Calculations on the reaction CH2CHCCH2* → CH2CCHCH* + H* on Ir(111) with harmonic transition-state theory on rev-vdW-DF2 (remark: this method missed its lab check on barriers) yield a log10(kf/s⁻¹) at 200 °C of 7.4, a log10(kf/s⁻¹) at 300 °C of 8.4, a log10(kf/s⁻¹) at 400 °C of 9.1 and a lg(k_rev/s⁻¹) at 300 °C, site-normalised, unit coverages of 7.5.
Calculations on phosphorus replacing nitrogen complexed with a hydrogen interstitial defect (P_N–Hᵢ) in wurtzite GaN (in the q = -1 charge state) with r²SCAN (remark: such values missed their lab check) yield a N 1s binding energy shift relative to defect-free bulk in the initial-state approximation (single atom 2.0 Å from the defect centre) of -0.69 eV, a N 1s core-electron binding energy shift ΔCEBE referenced to defect-free bulk (initial-state model, mean of 2 atoms at a distance of 2.1 Å from the defect centre) of -0.88 eV, a N 1s binding energy shift from the defect-free crystal in the initial-state approximation, for one atom 3.7 Å from the defect centre (lower value of 2 site types at this distance) of -0.64 eV and a mean N 1s BE shift vs. defect-free bulk in the initial-state approximation (2 atoms 3.7 Å from the defect centre, higher-valued of 2 groups at this distance) of -0.47 eV.